ScSnSe2I (I-4m2) was studied in PBEsol, where its electron band mass equals 0.21 m₀. orthorhombic GeSc$_{2}$SeTe$_{3}$ (No. 44) was studied in PET-MAD-S 1.6 (machine-learned potential), where its minimum optical phonon frequency ω$_{min}$ at the Γ point (imaginary modes negative) equals -102.9 1/cm. Within PBE, tetragonal Ti$_{2}$PbSrO$_{6}$ (No. 121) (biaxial ε$_{∥}$ = +1%, (001) plane) is found to have an electron band mass of 0.62 m₀. Within MACE-MPA-0 (machine-learned potential), tetragonal NiPtFeMn (No. 99) is found to have a volume per atom of 13 Å^3/atom. rock-salt BaSe (No. 225) (under an applied pressure of 0.5 GPa) was studied in HSE06@PBE, where its computed E$_{g}$ (direct) equals 2.910 eV. Experimentally, BaSe (NaCl structure, Fm-3m) at ambient pressure has a smallest direct gap of 3.66 eV (2 K, at X). Within PBE, Al4SbAs3 (P-43m) (+0.75% biaxial strain in the (001) plane) is found to have a volume per atom of 25 Å^3/atom. hexagonal MnS (No. 194) (under an applied pressure of 7.5 GPa) was studied in LDA, where its magnetic moment per atom equals 0.0 μB per atom. PdAuSn8 (C222) (-1.5% biaxial strain in the (100) plane) was studied in r2SCAN, where its average in-plane stress (tensile positive) equals -1.319 GPa.